{"compound": "Ag5Zn", "space_group": "R-3c", "method": "r2SCAN", "bare plasma frequency ω_pl [eV]": 7.85, "√⟨v_F²⟩ [×10⁵ m/s]": 12.3, "resistivity–mean free path product (ρλ) [×10⁻¹⁶ Ω m²]": 10.2, "lowest Drude plasma frequency [eV]": 7.76, "maximum Drude plasma frequency [eV]": 8.02, "best-axis ρλ [×10⁻¹⁶ Ω m²]": 10.1}